{"formula": "single W adatom on clean RuO2(110)", "case": "reacted surface configurations included", "xc": "r²SCAN+rVV10", "remark": "this method missed its lab check; it reacts with the surface, and a lower structure may well be missing; the slab's magnetism may be an artefact", "binding energy against the free atom (positive if bound) [eV]": 9.85}